First-principles data

## ordered Mg0.5Zn0.5SiAs2 (space group I-4, tetragonal)
r²SCAN results
calculated band gap: 1.49 eV

## Bi2Mo3O12 (space group P21/c)
G0W0 with spin-orbit coupling results
calculated band gap: 4.37 eV
experimental value: band gap 2.88 eV